Computed values

Task: estimate the PET-OMat-S (machine-learned potential) result for tetragonal Cr2Nb2CN in P4mm.
Answer: cell volume per atom 11.6 Å³/atom